Formula  Space group  System  Functional  Result
trigonal SrY<sub>2</sub>S<sub>3</sub>(11-20) slab  P-3m1  thickness t = 7.9 Å  r2SCAN+SOC  E<sub>vac</sub> − E<sub>F</sub> 2.31 eV
tetragonal Pt<sub>12</sub>CoNi<sub>2</sub>  I4/m  -  SevenNet-l3i5 (machine-learned potential)  incompressibility 262 GPa